Simulation summary

perovskite SrHfS3
functional: DFT (r2SCAN)
formation energy from the elements: -2.11 eV atom⁻¹

Mg4SnTeSe4 in Cm
functional: hybrid DFT (HSE06)
mean Te–neighbor distance (4 nearest neighbors): 2.792 Å
mean Se–neighbor distance (4 nearest neighbors): 2.667 Å

Ag2Cu7 in R-3
functional: r2SCAN+SOC
density of states N(E) averaged over approximately E_F ± 0.4 eV: 0.285 states/eV per atom

KI2 in C2/m
functional: DFT-PBEsol
remark: doubtful
harmonic mean of the directional hole effective masses: 2.131 mₑ